Calculated properties

crystal & symmetry & case & functional & remark & hole effective mass (harmonic mean over directions) [mₑ] \\
\hline
monoclinic AgCdAlTe$_{3}$ & Cm & under biaxial strain of -0.8% in the (001) plane & r2SCAN & doubtful & 0.614 \\
triclinic Ag$_{4}$SiGeS$_{6}$ & P1 & +1% uniaxial deformation along [100] & r2SCAN & doubtful & 0.775 \\
tetragonal MgCdZn$_{2}$S$_{4}$ & I$\bar{4}$2m & - & SCAN+rVV10 & - & 0.475 \\
orthorhombic Al$_{4}$Se$_{4}$TeS & Pmm2 & under biaxial strain of -1.5% in the (100) plane & mBJ & - & 1.797 \\
calcite-type InBO$_{3}$ & - & - & PBEsol & - & 1.538 \\
kesterite MgCu$_{2}$SnSe$_{4}$ & - & - & r2SCAN & doubtful: the gap is so narrow that the bands may be inverted & 0.222 \\
monoclinic Y$_{4}$Hf$_{3}$Si$_{3}$O$_{18}$ & Cm & - & r²SCAN+rVV10 & - & 1.665 \\
cubic Rb$_{2}$PdH$_{6}$ & Fm$\bar{3}$m & under biaxial strain of -1% in the (001) plane & HSE06 & doubtful & 3.534 \\